DFT results

(2×1)-reconstructed Si(100) surface with each dimer atom capped by one H, surface Si atom (bonded to 3 Si, and to N of the adsorbate; level with the adsorbate-free surface's top heavy atom) beside the adsorbed product of the step Si-H* + Hf(NEtMe)4 → Si-NEtMe* + HfH(NEtMe)3, adsorption density 0.85 nm⁻² by r2SCAN on r2SCAN+rVV10 geometries (remark: the product may have lower forms) → initial-state Bader charge of Si (no core hole) 0.92 e, final-state Bader charge of Si, including the core-hole charge -0.27 e